DFT results

According to r2SCAN+U shifted to the HSE06 gap, the bismuth cobalt oxide BiCo4O8 in C2/m, no. 12 has a zero-frequency electronic refractive index of 2.56, an ε_∞ of 6.54, a refractive index at 589 nm of 2.88, a birefringence in the long-wavelength limit of 0.208, a birefringence Δn at 589 nm of 0.338 and a direct absorption onset at α = 1 μm⁻¹ of 2.29 eV.
At the r2SCAN shifted to the HSE06 gap level, TiTa(PO4)3 in R3c shows a zero-frequency electronic refractive index of 1.76, an ε_∞ of 3.10, a refractive index at 589 nm of 1.80, a birefringence in the long-wavelength limit of 0.013, a birefringence Δn at 589 nm of 0.015 and an Abbe number V_d of 27.
At the r2SCAN+rVV10 shifted to the HSE06 gap level, C16H17ClO4 in P-1, no. 2 shows a zero-frequency electronic refractive index of 1.72, an ε_∞ of 2.95, a refractive index at 589 nm of 1.76, a birefringence in the long-wavelength limit of 0.294, a birefringence Δn at 589 nm of 0.332 and an Abbe number V_d of 24.
At the r2SCAN shifted to the HSE06 gap level, Na3Y3PtO8 in R-3m shows a zero-frequency electronic refractive index of 1.90, an ε_∞ of 3.61, a refractive index at 589 nm of 1.94, a birefringence in the long-wavelength limit of 0.143, a birefringence Δn at 589 nm of 0.157 and an Abbe number V_d of 30.